When Zr$_{2}$Ru$_{5}$AlSi$_{2}$ [P4/mbm] is calculated with r²SCAN, the permittivity at 633 nm (ε1) is 13 and the permittivity at 633 nm (ε2) is 24. When Hf$_{3}$Co$_{8}$In [P3m1] is calculated with r²SCAN, the resistivity times mean free path along worst axis is 17.8 ×10⁻¹⁶ Ω m² and the spin polarisation of current is 16 %. We ran r2SCAN+rVV10 on KSmGeSe$_{4}$ [P2$_{1}$] and found that its electron mass (along b) is 0.49 m_e, its electron mass (at 5° from a) is 2.1 m_e and its electron mass (at 5° from the normal to the ab plane) is 23 m_e. When Ba$_{2}$Pd$_{4}$ZnGe$_{3}$ [P$\bar{4}$m2] is calculated with r²SCAN, the resistivity times mean free path along worst axis is 30.6 ×10⁻¹⁶ Ω m². When PF5 [I4/m] is calculated with r2SCAN+rVV10, the theoretical band gap is 7.37 eV. When Hf$_{3}$IrC [Cmcm] is calculated with r²SCAN, the unscreened plasma energy of free electrons is 2.72 eV, the least unscreened plasma energy over polarisations is 1.93 eV, the lowest plasmon is 16.11 eV, the plasmonic quality −ε1/ε2 at 633 nm is 0.01, the sunlight absorbed by an opaque piece is 45 % and the daylight through a 10 nm film is 27 %. We ran r²SCAN on LaCuZnIn [F-43m] and found that its absorption of a small sphere in water (400 to 700 nm) is 20 μm²/μm³ and its absorption of a small sphere in water (700 to 1350 nm) is 3.9 μm²/μm³. We ran r²SCAN on Sc$_{6}$Cu$_{5}$Ga [Cmmm] and found that its wavelength (dip in reflectance) is 480 nm and its reflectance (dip in reflectance) is 34 %. When Cs2LiGaAs2 [Ibam] is calculated with r2SCAN+rVV10, the mean Bader basin volume (Cs) is 37.5 Å³, the mean Bader basin volume (Li) is 4.1 Å³, the mean Bader basin volume (Ga) is 16.2 Å³ and the mean Bader basin volume (As) is 38.2 Å³. We ran r2SCAN shifted to the HSE06 gap on N₄PuSr₃ [Fmm2, no. 42] and found that its refractive index at long wavelengths is 2.62, its electronic permittivity is 6.85, its refractive index at 589 nm is 2.82, its birefringence at long wavelengths is 0.131, its birefringence at 589 nm is 0.329 and its onset of direct absorption at 1 per μm is 1.57 eV. We ran r²SCAN on Zr$_{3}$PdPt$_{2}$Zn$_{3}$ [P$\bar{6}$2m] and found that its bulk modulus is 152 GPa. We ran r2SCAN+rVV10 on Ca$_{2}$PbAlF$_{9}$ [P$\bar{1}$] and found that its bulk over shear modulus is 2.07, its longitudinal sound speed is 4.89 km/s, its transverse sound speed is 2.65 km/s, its mean sound speed is 2.96 km/s, its Debye temperature is 375 K and its minimum lattice thermal conductivity is 1.0 W/(m K).